Calculated properties

According to DFT (r2SCAN), K3AcPu2O9 [P3m1] has an electron mass (in the ab plane) of 25 m_e.
According to DFT (r2SCAN), SrCuScTeS2 [Cmcm] has an electron mass (along a) of 0.44 m_e, an electron mass (along c) of 1.5 m_e and an electron mass (along b) of 3.6 m_e.
At the r²SCAN+U level, CaMn(SO₄)₂ [P-3m1, No. 164] shows an electron mass (in the ab plane) of 2.0 m_e and an electron mass (along c) of 1.6 m_e.
At the DFT (r2SCAN) level, GaNb₃(PO₄)₆ [R3, No. 146] shows an electron mass (in the ab plane) of 6.6 m_e and an electron mass (along c) of 6.6 m_e.
At the DFT (r2SCAN) level, α-LZP shows an electron mass (in the ab plane) of 5.4 m_e and an electron mass (along c) of 4.7 m_e.
According to r²SCAN+rVV10, SbICl₆ [P-1, No. 2] has an electron mass (at 16° from [111]) of 0.62 m_e, an electron mass (at 18° from [11−1]) of 1.1 m_e and an electron mass (at 17° from b) of 3.8 m_e.
At the DFT (r2SCAN) level, LiCa₂Fe₂N₃ [C2/c, No. 15] shows an electron mass (at 14° from [101]) of 0.56 m_e, an electron mass (at 14° from [10−1]) of 3.0 m_e and an electron mass (along b) of 4.2 m_e.
According to DFT (r2SCAN), Li₆NClF₂ [C2/m, No. 12] has an electron mass (normal to the bc plane) of 0.41 m_e, an electron mass (along b) of 0.58 m_e and an electron mass (along c) of 0.73 m_e.
According to DFT (r2SCAN), KZn(HPO₄)(H₂PO₄)·H₂O [P-1, No. 2] has an electron mass (at 24° from [1−11]) of 0.50 m_e, an electron mass (at 11° from c) of 0.54 m_e and an electron mass (at 13° from [110]) of 0.58 m_e.
According to r²SCAN+rVV10, Au₂SiTe₃ [Cc, No. 9] has an electron mass (at 10° from [101]) of 0.33 m_e, an electron mass (at 10° from [10−1]) of 0.83 m_e and an electron mass (along b) of 1.4 m_e.
At the DFT (r2SCAN) level, Cs₂CuF₄ [Cmce, No. 64] shows an electron mass (along c) of 11 m_e and an electron mass (along b) of 11 m_e.
At the DFT (r2SCAN) level, Ca₃UN₄ [P2/c, No. 13] shows an electron mass (at 14° from [101]) of 3.9 m_e, an electron mass (at 14° from [10−1]) of 4.3 m_e and an electron mass (along b) of 4.6 m_e.